MgLuCuP2 [P3m1] was studied in r²SCAN, where its volume equals 18.3 Å³/atom.